* Ba₂ScWO₆ (space group R3̄m): r2SCAN+U mean Bader basin volume (Ba) 21.4 Å³, mean Bader basin volume (Sc) 8.3 Å³, mean Bader basin volume (W) 9.4 Å³, mean Bader basin volume (O) 12.9 Å³
* C8H17N5O5Zn (space group C2): r2SCAN+rVV10 mean Bader basin volume (Zn) 10.3 Å³, mean Bader basin volume (C) 7.4 Å³, mean Bader basin volume (O) 17.2 Å³, mean Bader basin volume (N) 12.3 Å³, mean Bader basin volume (H) 4.7 Å³
* doubly ordered perovskite NaYNiWO₆: r2SCAN+U mean Bader basin volume (Na) 7.9 Å³, mean Bader basin volume (Y) 11.8 Å³, mean Bader basin volume (Ni) 8.8 Å³, mean Bader basin volume (W) 8.6 Å³, mean Bader basin volume (O) 12.7 Å³
* C₁₈H₁₂F₄MnN₂O₆ (space group P1̄): r2SCAN+rVV10 mean Bader basin volume (N) 14.7 Å³, mean Bader basin volume (H) 4.3 Å³, mean Bader basin volume (Mn) 10.3 Å³, mean Bader basin volume (C) 8.7 Å³, mean Bader basin volume (O) 17.0 Å³, mean Bader basin volume (F) 15.5 Å³
* TaNb2VN (space group P4/mmm): r2SCAN mean Bader basin volume (Ta) 19.7 Å³, mean Bader basin volume (Nb) 16.0 Å³, mean Bader basin volume (V) 11.8 Å³, mean Bader basin volume (N) 9.8 Å³
* C₃₂H₂₀Cl₄F₆N₄NiS₂ (space group P1̄): r2SCAN+rVV10 mean Bader basin volume (N) 21.2 Å³, mean Bader basin volume (H) 6.0 Å³, mean Bader basin volume (Ni) 13.0 Å³, mean Bader basin volume (C) 10.3 Å³, mean Bader basin volume (S) 16.4 Å³, mean Bader basin volume (Cl) 30.7 Å³
* ZrAu₄Al₃ (space group R3̄m): r2SCAN mean Bader basin volume (Zr) 14.1 Å³, mean Bader basin volume (Au) 25.2 Å³, mean Bader basin volume (Al) 7.5 Å³
* Y₃Co₂Au (space group P4/mmm): r2SCAN mean Bader basin volume (Y) 15.8 Å³, mean Bader basin volume (Co) 23.9 Å³, mean Bader basin volume (Au) 29.1 Å³
* Sc2Pt2Zn3 (space group C2/m): r2SCAN mean Bader basin volume (Sc) 11.2 Å³, mean Bader basin volume (Pt) 25.0 Å³, mean Bader basin volume (Zn) 15.3 Å³
* Y₃RhIr₂Zn₂Sn (space group Amm2): r2SCAN mean Bader basin volume (Y) 14.8 Å³, mean Bader basin volume (Rh) 22.4 Å³, mean Bader basin volume (Ir) 27.9 Å³, mean Bader basin volume (Zn) 16.6 Å³, mean Bader basin volume (Sn) 21.3 Å³
* Y₄PdPt₃ (space group Pm): r2SCAN mean Bader basin volume (Y) 15.4 Å³, mean Bader basin volume (Pd) 26.8 Å³, mean Bader basin volume (Pt) 29.5 Å³
* Zr4NbFe5 (space group P4/mmm): r2SCAN mean Bader basin volume (Zr) 14.3 Å³, mean Bader basin volume (Nb) 15.1 Å³, mean Bader basin volume (Fe) 17.1 Å³
* KSr₂AcSe₄ (space group P2/m): r2SCAN+rVV10 mean Bader basin volume (K) 20.0 Å³, mean Bader basin volume (Sr) 19.8 Å³, mean Bader basin volume (Ac) 26.4 Å³, mean Bader basin volume (Se) 41.7 Å³
* CaY₄Al₅ (space group P4/mmm): r2SCAN mean Bader basin volume (Ca) 14.8 Å³, mean Bader basin volume (Y) 17.8 Å³, mean Bader basin volume (Al) 30.4 Å³
* Sc₂Co₂In (space group Immm): r2SCAN mean Bader basin volume (Sc) 11.6 Å³, mean Bader basin volume (Co) 19.6 Å³, mean Bader basin volume (In) 23.2 Å³
* RbLa₂AgS₄ (space group Cmcm): r2SCAN+rVV10 mean Bader basin volume (Rb) 27.2 Å³, mean Bader basin volume (Ag) 20.4 Å³, mean Bader basin volume (La) 21.3 Å³, mean Bader basin volume (S) 31.9 Å³